DFT results

## gaseous AsCl2(OiPr)⁺, doublet, cation of: dichloro(isopropoxy)arsine
ωB97X-D3(BJ) results
remark: the ion is at best metastable
shortest distance from the central arsenic atom to a ligand chlorine atom: 2.077 Å
longest center-to-ligand As–Cl distance: 2.094 Å
As–O separation: 1.697 Å
angle Cl-As-Cl: 109 °
minimum bond angle θ(Cl–As–O): 105 °
θ_max(Cl–As–O): 110 °